- O-vacancy defect near the interface between Al2SiO5 and GaN(0001), 0.8 Å into the amorphous Al2SiO5 from interface 1, the Ga face, (0001), of GaN against Al2SiO5, total charge 0, reaction: the O vacancy + H2 → 2 H on its cations: HSE06 (remark: one path at one site in one model; not checked against measurements) ETS relative to neutral site + H2(g) 1.41 eV, EFS relative to neutral site + H2(g) 0.19 eV
- V_O near the SiO2/relaxed Si0.5Ge0.5(001) interface, 0.1 Å into the Si0.5Ge0.5 from interface 1, total charge 0, reaction: Si-Si + H2 → Si-H + H-Si: r2SCAN+rVV10 (remark: one path at one site in one model; not checked against measurements) ETS relative to neutral site + H2(g) 2.11 eV, EFS relative to neutral site + H2(g) 0.40 eV
- oxygen vacancy near the a-HfO2/a-SiO2 interface (model 2), 5.4 Å into the amorphous HfO2 from interface 1, total charge 0, reaction: among the atoms of the O vacancy + H2, a step that breaks Hf-H, Hf-H, Hf-H and Hf-O and forms Hf-H, Hf-H, Hf-O, Hf-H and Hf-O: HISS (remark: one path at one site in one model; a more direct path may be much lower; not checked against measurements) ETS relative to neutral site + H2(g) -0.49 eV